compound & case & method & remark & result \\
\hline
amorphous In-Ga-Zn oxide (In:Ga:Zn = 3:1:1) & O atom (bonded to 2 In, 1 Ga and 2 Zn; 2.91 Å from the defect) at an O vacancy (charge 0; the missing O was bonded to 2 In and 2 Zn; nearest metals Zn at 1.4 Å, Zn at 1.5 Å, In at 2.4 Å, In at 2.6 Å and Zn at 3.6 Å) & LAK on r2SCAN geometries & such values missed their lab check; a learned potential made the glass & ¹⁷O C_Q 2.43 MHz \\
amorphous Ga-Zn oxide (Ga:Zn = 5:1) & O atom (bonded to 4 Ga at 1.87 to 2.20 Å), defect-free, quenched sample 4 & LAK on r2SCAN geometries & such values missed their lab check; a learned potential made the glass; the sign means little, as η is near 1 & ¹⁷O C_Q 2.90 MHz \\
non-crystalline In-Ga oxide of metal composition In:Ga = 2:1 & O atom (bonded to 3 In and 1 Ga at 2.03 to 2.31 Å), defect-free, melt-quenched sample 6 & r2SCAN with semicore states & such values missed their lab check; a learned potential made the glass & ¹⁷O C_Q 2.17 MHz \\
amorphous mixed oxide of indium, gallium and zinc in the atomic proportions 1:4:1 & O atom (bonded to 1 In and 2 Ga; 2.88 Å from the defect) at an O vacancy holding one H (charge -1; as H on metal; the missing O was bonded to 1 In and 3 Ga; nearest metals Ga at 1.8 Å, Ga at 2.0 Å, In at 2.5 Å, Ga at 2.5 Å and Ga at 3.1 Å) & r2SCAN & such values missed their lab check; a learned potential made the glass; metals trap two of the electrons, and in HSE06 such forms are almost never as stable as charge +1 & ¹⁷O C_Q 6.21 MHz; quadrupolar asymmetry parameter η$_{Q}$ 0.57 \\
non-crystalline In-Ga oxide of metal composition In:Ga = 1:1 & O atom (bonded to 1 In and 2 Ga; 3.63 Å from the defect) at interstitial H (charge -1; as H on metal; nearest metals Ga at 1.5 Å, Ga at 1.7 Å, Ga at 2.9 Å, In at 3.0 Å and In at 3.3 Å) & LAK on r2SCAN geometries & such values missed their lab check; a learned potential made the glass; usually not the lowest form at this charge & ¹⁷O C_Q 3.97 MHz \\
amorphous mixed oxide of indium, gallium and zinc in the atomic proportions 2:1:2 & O atom (neighbours Ga at 1.89 Å (which has 4 O), Zn at 1.97 Å (4 O), Zn at 2.01 Å (4 O), In at 2.25 Å (6 O); 3.89 Å from the defect) at an O vacancy (charge +2; the missing O was bonded to 1 In, 1 Ga and 1 Zn; nearest metals Zn at 2.7 Å, Zn at 2.7 Å, Ga at 2.8 Å, In at 3.1 Å and Ga at 3.6 Å) & LAK on r2SCAN geometries & such values missed their lab check; a learned potential made the glass; includes a lasting rearrangement of the glass; the sign means little, as η is near 1 & ¹⁷O C_Q 1.71 MHz; quadrupolar asymmetry parameter η$_{Q}$ 0.97 \\
amorphous In-Ga oxide (In:Ga = 1:2) & O atom (bonded to 1 In and 2 Ga at 1.83 to 2.12 Å) (the lower in coupling of 2 such), defect-free, quenched sample 3 & LAK on r2SCAN geometries & such values missed their lab check; a learned potential made the glass & ¹⁷O C_Q 4.09 MHz \\
amorphous mixed oxide of indium, gallium and zinc in the atomic proportions 3:2:1 & O atom (bonded to 3 In and 1 Ga; 2.84 Å from the defect) at an O vacancy holding two H (charge +2; as one H on metal and a hydroxyl; the missing O was bonded to 3 In and 1 Ga; nearest metals In at 2.1 Å, In at 2.2 Å, Ga at 2.4 Å, In at 2.4 Å and Ga at 3.7 Å) & HSE06 on r2SCAN geometries & such values missed their lab check; a learned potential made the glass & ¹⁷O C_Q -1.55 MHz \\
non-crystalline In-Zn oxide of metal composition In:Zn = 1:2 & O atom (bonded to 4 Zn; 3.61 Å from the defect) at interstitial H (charge -1; as H on metal; nearest metals Zn at 1.7 Å, Zn at 2.0 Å, In at 2.0 Å, In at 2.8 Å and Zn at 3.3 Å) & HSE06 on r2SCAN geometries & such values missed their lab check; a learned potential made the glass; it may ionize in a larger cell; usually not the lowest form at this charge & ¹⁷O C_Q 3.00 MHz \\
amorphous In-Zn oxide (In:Zn = 2:1) & O atom (bonded to 3 In and 1 Zn; 3.60 Å from the defect) at interstitial H (charge +1; as a hydroxyl; nearest metals Zn at 2.5 Å, In at 2.6 Å, In at 2.6 Å, Zn at 2.7 Å and In at 2.8 Å) & r2SCAN & such values missed their lab check; a learned potential made the glass & ¹⁷O C_Q 2.87 MHz; quadrupolar asymmetry parameter η$_{Q}$ 0.56 \\
non-crystalline In-Zn oxide of metal composition In:Zn = 5:1 & O atom (bonded to 4 In; 2.81 Å from the defect) at interstitial H (charge -1; as H on metal; nearest metals In at 1.8 Å, In at 2.3 Å, In at 2.4 Å, In at 3.6 Å and In at 3.7 Å) & LAK on r2SCAN geometries & such values missed their lab check; a learned potential made the glass; usually not the lowest form at this charge; includes a lasting rearrangement of the glass & ¹⁷O C_Q 1.66 MHz \\
amorphous mixed oxide of indium, gallium and zinc in the atomic proportions 3:1:2 & O atom (bonded to 1 In, 1 Ga and 2 Zn; 2.88 Å from the defect) at an O vacancy holding two H (charge 0; as two H on metals; the missing O was bonded to 1 In and 2 Zn; nearest metals Zn at 2.0 Å, In at 2.0 Å, Zn at 2.3 Å, In at 3.2 Å and Ga at 3.5 Å) & r2SCAN & such values missed their lab check; a learned potential made the glass & ¹⁷O C_Q 2.21 MHz; quadrupolar asymmetry parameter η$_{Q}$ 0.35 \\
non-crystalline Ga-Zn oxide of metal composition Ga:Zn = 1:1 & O atom (bonded to 4 Zn; 3.63 Å from the defect) at interstitial H (charge -1; as a hydroxyl; nearest metals Zn at 2.5 Å, Zn at 2.6 Å, Zn at 3.0 Å, Ga at 3.0 Å and Zn at 3.2 Å) & HSE06 on r2SCAN geometries & such values missed their lab check; a learned potential made the glass; metals trap two of the electrons & ¹⁷O C_Q 1.98 MHz \\
non-crystalline In-Ga oxide of metal composition In:Ga = 1:5 & O atom (bonded to 3 Ga; 3.46 Å from the defect) at an O vacancy with one H 2.2 Å away (charge -1; as H on metal; the missing O was bonded to 3 Ga; the metals nearest to the vacant site are Ga at 1.5 Å, Ga at 1.6 Å, Ga at 2.2 Å, In at 3.2 Å and Ga at 3.4 Å) & r2SCAN & such values missed their lab check; a learned potential made the glass; metals trap two of the electrons, and in HSE06 such forms are almost never as stable as charge +1 & ¹⁷O C_Q 5.18 MHz; quadrupolar asymmetry parameter η$_{Q}$ 0.08 \\
amorphous Ga-Zn oxide (Ga:Zn = 2:1) & O atom (bonded to 1 Ga and 2 Zn; 3.64 Å from the defect) at interstitial H (charge -1; as a hydroxyl; nearest metals Ga at 2.4 Å, Ga at 2.4 Å, Ga at 2.7 Å, Zn at 2.8 Å and Ga at 3.1 Å) & r2SCAN & such values missed their lab check; a learned potential made the glass; metals trap two of the electrons; includes a lasting rearrangement of the glass; the sign means little, as η is near 1 & ¹⁷O C_Q -4.45 MHz; quadrupolar asymmetry parameter η$_{Q}$ 0.97 \\
amorphous Ga$_{2}$O$_{3}$ (a-Ga$_{2}$O$_{3}$) & O atom (bonded to 3 Ga; 2.54 Å from the defect) at an O vacancy holding one H (charge -1; as H on metal; the missing O was bonded to 3 Ga; nearest metals Ga at 1.5 Å, Ga at 1.8 Å, Ga at 2.2 Å, Ga at 3.3 Å and Ga at 3.4 Å) & r2SCAN & such values missed their lab check; a learned potential made the glass; metals trap two of the electrons & ¹⁷O C_Q 6.35 MHz; quadrupolar asymmetry parameter η$_{Q}$ 0.36 \\
amorphous In-Ga-Zn oxide (In:Ga:Zn = 1:3:6) & O atom (bonded to 1 Ga and 3 Zn; 3.80 Å from the defect) at an O vacancy (charge +2; the missing O was bonded to 1 Ga and 3 Zn; nearest metals Ga at 2.0 Å, Zn at 2.1 Å, Zn at 2.7 Å, Zn at 2.8 Å and Ga at 3.4 Å) & HSE06 on r2SCAN geometries & such values missed their lab check; a learned potential made the glass; the sign means little, as η is near 1 & ¹⁷O C_Q 1.40 MHz \\
amorphous mixed oxide of indium, gallium and zinc in the atomic proportions 2:3:1 & O atom (bonded to 1 In, 2 Ga and 1 Zn at 1.91 to 2.22 Å), defect-free, melt-quenched sample 7 & r2SCAN with semicore states & such values missed their lab check; a learned potential made the glass; the sign means little, as η is near 1 & ¹⁷O C_Q 2.74 MHz \\
amorphous mixed oxide of indium, gallium and zinc in the atomic proportions 1:2:1 & O atom (bonded to 1 In, 1 Ga and 2 Zn; 3.30 Å from the defect) at an O vacancy (charge 0; the missing O was bonded to 1 In, 1 Ga and 1 Zn; nearest metals Ga at 1.7 Å, Zn at 1.7 Å, In at 2.9 Å, Ga at 3.1 Å and Ga at 3.2 Å) & r2SCAN & such values missed their lab check; a learned potential made the glass; includes a lasting rearrangement of the glass & ¹⁷O C_Q 2.47 MHz; quadrupolar asymmetry parameter η$_{Q}$ 0.33 \\
amorphous In-Ga-Zn oxide (In:Ga:Zn = 10:1:1) & O atom (bonded to 4 In; 2.99 Å from the defect) at an O vacancy holding one H (charge +1; as H on metal; the missing O was bonded to 4 In; nearest metals In at 2.1 Å, In at 2.1 Å, In at 2.5 Å, In at 2.9 Å and Zn at 3.7 Å) & r2SCAN & such values missed their lab check; a learned potential made the glass & ¹⁷O C_Q -2.08 MHz; quadrupolar asymmetry parameter η$_{Q}$ 0.62 \\
non-crystalline Ga-Zn oxide of metal composition Ga:Zn = 1:2 & O atom (bonded to 2 Ga and 2 Zn; 2.93 Å from the defect) at interstitial H (charge -1; as a hydroxyl; nearest metals Ga at 2.5 Å, Zn at 2.6 Å, Ga at 2.7 Å, Zn at 2.7 Å and Zn at 2.7 Å) & r2SCAN & such values missed their lab check; a learned potential made the glass; metals trap two of the electrons, and in HSE06 such forms are almost never as stable as charge +1 & ¹⁷O C_Q 4.50 MHz; quadrupolar asymmetry parameter η$_{Q}$ 0.63 \\
amorphous mixed oxide of indium, gallium and zinc in the atomic proportions 1:1:2 & O atom (bonded to 3 In and 1 Zn; 2.77 Å from the defect) at an O vacancy (charge +2; the missing O was bonded to 2 In and 2 Zn; nearest metals Zn at 2.3 Å, In at 2.3 Å, In at 2.4 Å, Zn at 2.9 Å and Zn at 3.2 Å) & HSE06 on r2SCAN geometries & such values missed their lab check; a learned potential made the glass; includes a lasting rearrangement of the glass & ¹⁷O C_Q 1.11 MHz \\
non-crystalline In-Ga oxide of metal composition In:Ga = 3:1 & O atom (bonded to 2 In and 1 Ga; 3.34 Å from the defect) at interstitial H (charge -1; as a hydroxyl; nearest metals Ga at 2.7 Å, Ga at 2.7 Å, In at 2.8 Å, In at 2.8 Å and Ga at 3.2 Å) & HSE06 on r2SCAN geometries & such values missed their lab check; a learned potential made the glass; metals trap two of the electrons, and in HSE06 such forms are almost never as stable as charge +1; includes a lasting rearrangement of the glass & ¹⁷O C_Q 5.35 MHz \\
non-crystalline In-Zn oxide of metal composition In:Zn = 1:3 & O atom (bonded to 1 In and 3 Zn; 3.48 Å from the defect) at an O vacancy holding one H (charge -1; as H on metal; the missing O was bonded to 3 In and 1 Zn; nearest metals In at 1.6 Å, In at 2.0 Å, Zn at 2.3 Å, In at 2.7 Å and In at 3.6 Å) & HSE06 on r2SCAN geometries & such values missed their lab check; a learned potential made the glass; it may ionize in a larger cell; metals trap two of the electrons, and in HSE06 such forms are almost never as stable as charge +1 & ¹⁷O C_Q 4.01 MHz \\